Simulation summary

r²SCAN run on K2LiFe3Se4 (P2) finished: density = 4.21 g/cm³, energy above competing phases = 43 meV/atom, cohesive energy = 3.61 eV/atom
r²SCAN run on strontium phosphide (Sr5P4) (Cmce, #64) finished: density = 3.71 g/cm³, energy above competing phases = -29 meV/atom, cohesive energy = 3.79 eV/atom
r²SCAN run on BeB12C2 (R-3m, #166) finished: density = 2.43 g/cm³, cohesive energy = 6.27 eV/atom, states at Fermi level = 0.20 per eV per atom
r2SCAN+U run on BeCr12GeO21 (R-3) finished: density = 5.09 g/cm³, energy above competing phases = 53 meV/atom
r²SCAN run on BeReN2 (P63mc) finished: density = 10.63 g/cm³, cohesive energy = 5.60 eV/atom, states at Fermi level = 0.58 per eV per atom
r2SCAN+rVV10 run on aragonite-type lead carbonate finished: density = 6.73 g/cm³, energy above competing phases = -84 meV/atom, cohesive energy = 5.40 eV/atom; vs experimental value: density = 6.6 g/cm³ (cerussite, specific gravity), cohesive energy = 2358.3 kJ/mol (standard enthalpy of atomisation at 298 K)
r2SCAN+U run on cadmium manganese oxide (CdMn4O5) (I-4, #82) finished: density = 4.95 g/cm³
r²SCAN run on RbFe(OH)F3 (Pnma) finished: density = 3.80 g/cm³, cohesive energy = 4.21 eV/atom
r²SCAN run on sodium copper palladium oxide (NaCuPdO4) (P2/m, #10) finished: density = 4.68 g/cm³, energy above competing phases = 44 meV/atom, cohesive energy = 3.75 eV/atom, states at Fermi level = 0.28 per eV per atom
r2SCAN+U run on Cs4NiO5 (P-1) finished: density = 4.54 g/cm³, energy above competing phases = 34 meV/atom
GGA-PBE run on Gd-Be compound GdBe2 (Fd-3m, #227) finished: density = 6.42 g/cm³, energy above competing phases = 234 meV/atom, cohesive energy = 3.61 eV/atom, states at Fermi level = 0.42 per eV per atom
r²SCAN run on barium ruthenium palladium antimonide (BaRuPdSb2) (P4/nmm, #129) finished: density = 7.94 g/cm³, cohesive energy = 4.17 eV/atom, states at Fermi level = 0.505 per eV per atom
r²SCAN run on MoCr2Co2Be18 (Fd-3m) finished: density = 3.78 g/cm³, energy above competing phases = 111 meV/atom, cohesive energy = 4.03 eV/atom, states at Fermi level = 0.24 per eV per atom
r2SCAN+rVV10 run on Na2ReBr6 (P42/mnm) finished: density = 4.47 g/cm³, cohesive energy = 3.12 eV/atom
r2SCAN+U run on K2CoFeO4 (Pc) finished: density = 3.40 g/cm³, energy above competing phases = 20 meV/atom
r²SCAN run on spinel Sc2MnSe4 finished: density = 4.45 g/cm³, energy above competing phases = -4 meV/atom, cohesive energy = 4.74 eV/atom